Q: What does r2SCAN give for a Ga atom (bonded to 4 O; 3.23 Å from the defect) at an O vacancy holding one H (charge +1; as H on metal; the missing O was bonded to 2 In and 2 Ga; nearest metals Ga at 1.9 Å, In at 2.1 Å, In at 2.3 Å, Ga at 2.5 Å and Ga at 3.7 Å) in non-crystalline In-Ga oxide of metal composition In:Ga = 1:2 (remark: not checked against measurements; a learned potential made the glass; the structure isn't a minimum in HSE06; without the cell's charged background, about 0.2 eV higher per unit of positive charge; with the core hole its sign may differ)?
A: The Ga 1s binding energy shift without final-state effects, relative to the Ga average in the defect-free film is 0.38 eV and the defect-induced initial-state shift in the Ga 1s binding energy of the same atom is -0.02 eV.

Task: estimate the r2SCAN result for a Ga atom (bonded to 4 O; 3.88 Å from the defect) at an O vacancy holding two H (charge 0; as two H on metals; the missing O was bonded to 2 Ga and 1 Zn; nearest metals Ga at 1.7 Å, Ga at 2.0 Å, Zn at 2.4 Å, Zn at 3.0 Å and Zn at 3.3 Å) in non-crystalline Ga-Zn oxide of metal composition Ga:Zn = 1:1 (remark: not checked against measurements; a learned potential made the glass; with the core hole its sign may differ).
Answer: Ga 1s binding energy shift without final-state effects, relative to the Ga average in the defect-free film 0.18 eV and defect-induced initial-state shift in the Ga 1s binding energy of the same atom -0.04 eV